Cd3SnS3Se (R3m) by PET-OMAD-S (machine-learned potential) -> enthalpy of formation -0.5 eV/atom
Hf4GaPbAs6 (I-42m) by rev-vdW-DF2 -> enthalpy of formation -0.6 eV/atom
Mn2RhB2 (Cmmm) by mBEEF -> enthalpy of formation -0.4 eV/atom
CuPtAl2 (Cmmm) by r2SCAN+SOC -> enthalpy of formation -0.6 eV/atom
BaInAl (I4/mmm) by HSE -> enthalpy of formation -0.3 eV/atom
Pd2AgSn (Fm-3m) by AM05 (remark: doubtful: it includes the strain energy of another functional's geometry) -> enthalpy of formation -0.4 eV/atom
Sr2AsPS6 (R3) by MACE-MPA-0+D3(BJ) (machine-learned potential) -> enthalpy of formation -1.1 eV/atom
IrRh2Al4 (Cmmm) by mBEEF -> enthalpy of formation -1.1 eV/atom
MgYAu2 (Fm-3m) by LDA -> enthalpy of formation -0.8 eV/atom
Cu4Fe2SiGeS8 (Pm) by r²SCAN -> enthalpy of formation -0.5 eV/atom
yttrium sulfide fluoride (P-6m2) by r²SCAN -> enthalpy of formation -3.3 eV/atom
La3NbO7 (Cmcm) by r²SCAN -> enthalpy of formation -3.6 eV/atom
LaLuScMg3 (I4/mmm) by GGA-PBEsol -> enthalpy of formation 0.0 eV/atom
antimony(V) oxide (C2/c) by optB86b-vdW (remark: doubtful: it includes the strain energy of another functional's geometry) -> enthalpy of formation -1.4 eV/atom; vs measured: formation enthalpy -230 kcal/mol (298 K)
PbZn4S4Te (R3m) by HSE -> enthalpy of formation -0.7 eV/atom
LaSbO4 (I41/a) by GGA-PBEsol -> enthalpy of formation -2.4 eV/atom